First-principles data

Q: What does PBEsol (partly with r²SCAN force constants) + T-matrix and Boltzmann transport give for La on C's site in 4H-SiC [P63mc] (4H polytype, hexagonal (h) C site, charge +3, La relaxed off the site, no free-carrier scattering, 1e20 defects/cm³, averaged over directions) (remark: the same calculation in r2SCAN missed its lab check on dopants that give free carriers; the defect's scattering is probably a little low; from a small supercell, whose images affect the defect strongly)?
A: The lattice contribution to thermal conductivity at 300 K including boundary scattering with Lb = 20 nm is 19.9 W m⁻¹ K⁻¹, the lattice contribution to thermal conductivity at 300 K including boundary scattering with Lb = 100 nm is 34.9 W m⁻¹ K⁻¹ and the lattice contribution to thermal conductivity at 300 K including boundary scattering with Lb = 1000 nm is 48.1 W m⁻¹ K⁻¹.